Simulation summary

With LDA, we obtain for FeMn in Pm-3m, cubic a net magnetic moment μ of 1.52 μ_B/atom.